Computed values

Within Boltzmann equation in r2SCAN, with Ca's mass set to 12, Be2CaTe3 (space group Cc) (temperature: 300, mass of: Ca, mass: 12.0) is found to have a mean lattice thermal conductivity at 300 K by the Boltzmann equation in r2SCAN, with one element's mass changed of 3.04 W/(m K), a lattice thermal conductivity in its best direction at 300 K by the Boltzmann equation in r2SCAN, with one element's mass changed of 3.72 W/(m K), a lattice thermal conductivity in its worst direction at 300 K by the Boltzmann equation in r2SCAN, with one element's mass changed of 2.67 W/(m K), a ratio of the best direction's lattice thermal conductivity to the worst's at 300 K by the Boltzmann equation in r2SCAN, with one element's mass changed of 1.40, a mean lattice thermal conductivity with one isotope of each element at 300 K by the Boltzmann equation in r2SCAN, with one element's mass changed of 3.12 W/(m K) and a mean width of the phonons, as a share of their frequency, at 300 K by the Boltzmann equation in r2SCAN, with one element's mass changed of 2.06 %.
CaDy2S4 (space group I-42d) was studied in DFT-HSE06 (remark: without LO-TO splitting), where its top optical phonon equals 316 cm-1.